monoclinic Ni₂Na₄O₅ [C2] by DFT-r2SCAN → density 3.43 g/cm3, E_hull (compound itself excluded from the hull) 126 meV per atom, cohesive energy per atom 3.79 eV atom⁻¹
V2CN [P63/mmc] by DFT-r2SCAN → density 5.99 g/cm3, E_hull (compound itself excluded from the hull) 148 meV per atom, cohesive energy per atom 6.27 eV atom⁻¹, total DOS at the Fermi energy 0.50 per eV per atom
tetragonal AgYTe₂ [P-42₁m] by r2SCAN+rVV10 → density 6.40 g/cm3, E_hull (compound itself excluded from the hull) 2 meV per atom, cohesive energy per atom 4.21 eV atom⁻¹ [measured: density = 6.45 g/cm³ (tetragonal, AgGdTe2 type, X-ray)]
hexagonal Ga₃CuNi₂Sc₃ [P-62m], spin-restricted by DFT-r2SCAN → density 6.23 g/cm3, cohesive energy per atom 4.38 eV atom⁻¹, total DOS at the Fermi energy 0.45 per eV per atom
orthorhombic BeTa₃TiB [Aem2] by DFT-r2SCAN → density 12.16 g/cm3, cohesive energy per atom 6.79 eV atom⁻¹, total DOS at the Fermi energy 0.487 per eV per atom
tetragonal ReVBr₆ [P4₂/m] by r2SCAN+U+rVV10 → density 5.17 g/cm3, E_hull (compound itself excluded from the hull) 29 meV per atom
trigonal W₂LiRb₂CsO₈ [P-3m1] by DFT-r2SCAN → density 5.24 g/cm3, cohesive energy per atom 5.37 eV atom⁻¹
orthorhombic Re₂TiEr₂Si₃ [Cmcm] by DFT-PBEsol → density 10.62 g/cm3, total DOS at the Fermi energy 0.45 per eV per atom
tetragonal AuK₂RbSi₄ [P-4m2] by r2SCAN+rVV10 → density 3.24 g/cm3, cohesive energy per atom 3.35 eV atom⁻¹
monoclinic Ga₆Fe₆Hf [C2/m] by DFT-r2SCAN → density 8.62 g/cm3, E_hull (compound itself excluded from the hull) 16 meV per atom, cohesive energy per atom 4.18 eV atom⁻¹, total DOS at the Fermi energy 0.41 per eV per atom
tetragonal Ir₄Mg₄Tm [I4/m] by DFT-r2SCAN → density 11.10 g/cm3, total DOS at the Fermi energy 0.635 per eV per atom
NaBaP [P-62m] by r2SCAN+rVV10 → density 3.77 g/cm3, E_hull (compound itself excluded from the hull) -75 meV per atom, cohesive energy per atom 3.29 eV atom⁻¹
monoclinic Cs₂MgTe₂O₆ [C2] by r2SCAN+rVV10 → density 4.03 g/cm3, E_hull (compound itself excluded from the hull) 76 meV per atom, cohesive energy per atom 4.04 eV atom⁻¹
cubic IrRb₂Cl₆ [Fm-3m] by r2SCAN+rVV10 → density 4.11 g/cm3, E_hull (compound itself excluded from the hull) -96 meV per atom, cohesive energy per atom 3.42 eV atom⁻¹, total DOS at the Fermi energy 0.68 per eV per atom
monoclinic ZnNdRbO₃ [C2/m] by DFT-r2SCAN → density 5.26 g/cm3, E_hull (compound itself excluded from the hull) 82 meV per atom
cubic Zn₃Rh₄Lu [Im-3m] by DFT-r2SCAN → density 11.20 g/cm3, cohesive energy per atom 4.40 eV atom⁻¹, total DOS at the Fermi energy 0.40 per eV per atom